Computed values

According to HSE06@PBE, ordered In$_{0.5}$Ga$_{0.5}$As$_{0.5}$P$_{0.5}$ in Cm ((010) in-plane biaxial strain of -3%) has a computed band gap of 0.85 eV.